First-principles data

gaseous Se(OMe)2⁺, doublet, cation of: dimethoxoselenium / ωB97X-D3(BJ) / zero-point vibrational energy 2.307 eV